Compound & Space group & Case & Functional & Remark & Result \\
\hline
MnCu$_{14}$Ge & #123 & - & PBEsol & - & elastic modulus C$_{13}$ 142.5 GPa; elastic modulus C$_{33}$ 191.5 GPa; elastic modulus C$_{44}$ 82.53 GPa; largest local magnetic moment (spin contribution) 3.630 μ_B; Poisson's ratio (Hill) 0.357; polycrystalline longitudinal sound velocity 4.996 km/s \\
Nb$_2$Ir$_2$GaBi & #122 & using the Nb$_2$Co$_2$GaBi cell parameters & HSE12s & - & elastic modulus C$_{13}$ 300.7 GPa; elastic modulus C$_{33}$ 472.6 GPa; elastic modulus C$_{44}$ 107.0 GPa; Poisson's ratio (Hill) 0.374; polycrystalline longitudinal sound velocity 5.861 km/s; transverse elastic wave velocity in the polycrystal 2.628 km/s \\
Ba$_4$BiTe$_2$I & #139 & - & PBEsol & - & elastic modulus C$_{13}$ 7.04 GPa; elastic modulus C$_{33}$ 63.21 GPa; elastic modulus C$_{44}$ 9.18 GPa; Poisson's ratio (Hill) 0.263; polycrystalline longitudinal sound velocity 2.976 km/s; transverse elastic wave velocity in the polycrystal 1.688 km/s \\
SrPdSb$_2$O$_6$ & #146 & - & r2SCAN & doubtful: the cell is unstable against strain in DFT & elastic modulus C$_{13}$ 7.78 GPa; elastic modulus C$_{44}$ 6.16 GPa \\